DFT-PBEsol predicts that a thin (110)-oriented layer of AuCuLa<sub>2</sub> (film thickness ~8 Å, plane indexed on the ordered lattice) has a calculated energy band gap of 0.0 eV.